PBEsol run on CuBe3AlO5 (space group P6_3mc) finished: bulk modulus K = 203 GPa
r2SCAN run on MgCd2O3 (space group Cmc2_1) finished: atomic volume = 14.6 Å³ per atom
r2SCAN run on CsCuZrS3(010) (space group Cmcm) finished: ionisation energy = 1.67 eV
r2SCAN run on RePt3 (space group R-3m) finished: mass density = 21.21 g/cm^3, energy relative to competing phases = 61 meV/atom, cohesive energy = 6.23 eV atom⁻¹, electronic DOS g(E_F) = 1.06 per eV per atom
r2SCAN run on ordered GeTe0.4S1.6 (space group I-4) finished: mass density = 3.62 g/cm^3, cohesive energy = 3.47 eV atom⁻¹
r2SCAN run on Cu2AuZn3(010) (space group Immm) finished: surface energy = 1.19 J m⁻²
r²SCAN+rVV10 run on Cs2Sc6GeTe8 (space group P-31m) finished: calculated E_g = 0.43 eV
r2SCAN run on Ba18Y11BiMo6O54 (space group C2/m) finished: atomic volume = 15.5 Å³ per atom
r2SCAN run on NiCuAl3 (space group P-3m1) finished: formation energy per atom = -0.46 eV atom⁻¹
GW (G0W0 from r²SCAN) run on Ca2AuO2Cl (space group R-3m), start: r²SCAN finished: calculated E_g = 4.89 eV
r²SCAN+rVV10 run on Ta4Pt4In3Ga (space group P-43m) finished: bulk modulus K = 185 GPa
r2SCAN run on Ca3CrN3 (space group P63/m), (0001) surface, no spin finished: WF = 2.50 eV
r2SCAN run on hexagonal La2O3 (space group P-3m1) finished: shear elastic modulus = 43 GPa, elastic modulus = 115 GPa
r2SCAN run on ReAlSi (space group I4mm) finished: magnetic moment per atom = 0.00 μB per atom
r2SCAN run on EuB2O4(120) (space group P2_1/c) finished: surface energy = 0.71 J m⁻²
r²SCAN+rVV10 run on CaO2 (space group Pa-3) finished: bulk modulus K = 104 GPa
r²SCAN+rVV10 run on Ba2PbMoO6 (space group P2_1/c) finished: mass density = 7.04 g/cm^3, energy relative to competing phases = 73 meV/atom, cohesive energy = 5.53 eV atom⁻¹
r²SCAN+rVV10 run on laitakarite (Bi4Se3) (space group R-3m) finished: bulk modulus K = 38 GPa
r²SCAN+rVV10 run on Zn3In3GaAs4Te3 (space group R3) finished: hydrogenic donor binding energy = 4.4 meV, effective Bohr radius of a hydrogenic donor = 120.6 Å, static dielectric constant for point-charge screening = 13.5
r2SCAN run on Ir5Zn2SiB2 (space group P4/mbm) finished: mass density = 15.30 g/cm^3, energy relative to competing phases = 18 meV/atom, cohesive energy = 5.96 eV atom⁻¹, electronic DOS g(E_F) = 0.12 per eV per atom
r2SCAN run on SnTe2(0001) (space group P-3m1) finished: surface energy = 0.04 J m⁻²
r2SCAN run on Sc2ZrRe5 (space group R-3m), (01-11) surface finished: surface energy = 2.84 J m⁻²
r2SCAN run on BiSiAsO5 (space group P-1) finished: shear elastic modulus = 9 GPa, elastic modulus = 23 GPa
r²SCANh run on Sr16Ag2Zr3Ti11O46(O2) (space group P1) finished: atomic volume = 12.5 Å³ per atom
r2SCAN run on K2Mo3S4 (space group R-3) finished: atomic volume = 22.8 Å³ per atom
HSE06 run on KBa2NbO4(O2) (space group Pnma) finished: calculated E_g = 3.90 eV
r2SCAN run on Ta3AlC (space group Cmcm), (130) surface finished: surface energy = 2.33 J m⁻²
r²SCAN+rVV10 run on Cs3AgTe (space group Pnma) finished: formation energy per atom = -0.64 eV atom⁻¹
r²SCAN+rVV10 run on ordered Ga0.2Al0.8As (space group Cmc2_1) finished: atomic volume = 22.7 Å³ per atom
r2SCAN run on Li5CoN3 (space group C2/m), V_N^{×} finished: change in total cell magnetization due to one vacancy = 0.99 μ_B
r2SCAN run on Ra3LaPd4 (space group P2_1/m) finished: mass density = 8.29 g/cm^3, energy relative to competing phases = 39 meV/atom, cohesive energy = 3.65 eV atom⁻¹, electronic DOS g(E_F) = 0.43 per eV per atom
G0W0 from r²SCAN run on CrTa2Re2O15 (space group C2) finished: bandgap calculated with G0W0 = 2.80 eV